Computed values

Formula  System  Theory  Remark  Result
CH3CH2O(ads) on CH2CHCH2-precovered Ru(0001) with a CH2CHCH2 areal density of 2.9 × 10^14 cm⁻²  slab cell with a surface area of 1.02 nm²  rev-vdW-DF2  -  nearest-neighbour O_ads–Ru_surf distance 2.19 Å; longest C–H bond in the adsorbed species 1.11 Å; length of the C–C bond in the adsorbed state 1.51 Å; C-O bond length of the adsorbed species 1.43 Å
the reaction 6/13 ZrAl3(s) + Al(CH3)2Cl(g) → 0.5128 Al4C3(s) + 1/3 AlCl3(s) + 6/13 ZrC(s) + 3 H2(g)  -  rev-vdW-DF2  this method missed its lab check, putting depositions too far uphill  reaction energy (electronic) -0.19 eV; reaction free energy ΔG(T = 200 °C, pi = 1 bar for each gas) -1.27 eV; reaction free energy ΔG(T = 300 °C, pi = 1 bar for each gas) -1.38 eV; reaction free energy ΔG(T = 400 °C, pi = 1 bar for each gas) -1.51 eV
non-crystalline Ga2O3  O atom (bonded to 3 Ga; 3.35 Å from the defect) at interstitial H (charge -1; as a hydroxyl; nearest metals Ga at 2.4 Å, Ga at 2.5 Å, Ga at 2.7 Å, Ga at 3.3 Å and Ga at 3.3 Å)  r2SCAN meta-GGA  not checked against measurements; a learned potential made the glass; metals trap two of the electrons; includes a lasting rearrangement of the glass; without the cell's charged background, about 0.2 eV higher per unit of positive charge; with the core hole its sign may differ  initial-state O 1s binding energy relative to the average for oxygen in the defect-free film -0.51 eV; initial-state oxygen 1s core-electron binding energy minus that of the same atom without the defect -0.09 eV
aqueous-phase Si–N bond cleavage by H2O in the silicon nitride model cluster Si(NH2)2(OH)-NHSiH3  1 extra explicit H2O, pure water with no added etchant, stepwise via adduct  B3LYP-D4/C-PCM  this method missed its lab check; ωB97M-V's Si-N barriers are far below those from measured etch rates  Gibbs free energy rise ΔG (25 °C, between the two barrier-defining points of ωB97M-V) 79.1 kJ mol⁻¹
alpha-cristobalite SiO2 (101) surface carrying 4.9 × 10¹⁴ single silanols/cm²  band of the bend of CH bonded to two C and Ir (mixed with the rock of CH2 bonded to two C; the 7th highest in wavenumber of 8 such; one mode per cell) at the reacting site after the step O-H* + Ir(EtCp)(cod) → O-Ir(cod)* + EtCpH (cod = 1,5-cyclooctadiene), 1.6 nm² per periodic cell  r²SCAN+rVV10  such values missed their lab check in r2SCAN+rVV10; the product may have lower forms  band position (harmonic approximation) 909 cm⁻¹
the reaction Mo((CH3)3CN)2(N(CH3)2)2* → Mo(CH3C(CH2)(CH3)N)((CH3)3CN)(N(CH3)2)2* + H* on Si-terminated Mo3Si(110)  -  r²SCAN+rVV10//rev-vdW-DF2  this method puts whole depositions too far uphill  reaction energy at infinite separation of the adsorbed species 0.00 eV
polar o-HfO2 co-doped on the cation sublattice with La (6.25%) and V (6.25%)  stress-free boundary conditions, one quasirandom Hf28La2V2O64 simulation cell, whole-cell polarization switching that swaps polar and spacer layers  r²SCAN+rVV10  not checked against measurements; another path to the same state is lower  energy barrier for polarization reversal 43.4 meV per formula unit
wurtzite gallium nitride  F_i–Mg_Ga pair, charge -1, spin 1/2, about Cs symmetry, nucleus: N with 3 Ga at 1.89 to 1.95 Å, with the most spin  DD-PBE0 on HSE06 geometries  -  ¹⁴N isotropic hyperfine coupling constant 29.7 MHz; ¹⁴N dipolar HFCC A_dip (A∥ = A_iso + 2A_dip) 38.0 MHz; ¹⁴N quadrupole coupling constant e²qQ/h 3.91 MHz; Voronoi spin population of the atom 0.783 electrons
supported Ta_6 cluster on bare RuAl(110)  lowest-energy 3D or upright configuration  DFT (PBEsol)  -  minimum Ta-Ta interatomic distance in the cluster 2.65 Å; shortest adsorbate–Ru(surface) distance 2.41 Å; Q_Bader of the cluster 1.31 e; total Hirshfeld spin moment of the cluster 0.0 Bohr magnetons; metal–support adhesion energy of the whole cluster, with the free cluster held in its adsorbed shape (positive if bound) 21.79 eV
reaction NiCp(NO)* → Ni(Cp)* + NO* on Ni-terminated δ-Ni2Si(100) (axes b < a < c) precovered with 22.9 Ni per nm²  slab cell with a surface area of 1.05 nm²  r²SCAN+rVV10//rev-vdW-DF2  the same calculation in rev-vdW-DF2 missed its lab check on clean surfaces' barriers; the barrier may be too high, as the path starts above the reactants' lowest state; may include the slab's own magnetism; the program warned about an electronic state; only an estimate, as no saddle converged  ETS relative to the gas-phase reactant -3.37 eV; difference in gas-referenced transition-state energy between the covered and clean surfaces (covered − clean) -0.77 eV
diamond cubic silicon  Zn_Si–Sn_Si pair, total magnetic moment 1 μB for q = -1 and 0 μB for q = -2  HSE06 hybrid DFT  from an extrapolated curve; such barriers missed their lab check, and real ones can be far lower  classical barrier to hole trapping by the defect in charge state -2, from configuration-coordinate curves 1.87 eV
bare TiO2-terminated tetragonal SrTiO3(001) after adsorption of 2.5 HBr per nm²  1.21 nm² slab cell  r²SCAN+rVV10  a rebuilt layer, which a real surface needn't reach  N_broken (back bonds, per cell) 4